Computed values

According to DFT-LDA, LaSbS2Br2 (P21/c, monoclinic) has a formation energy of -1.35 eV/atom.
According to r²SCAN+D3, K3CdB5O10 (P21/c, monoclinic) has a calculated band gap of 4.57 eV.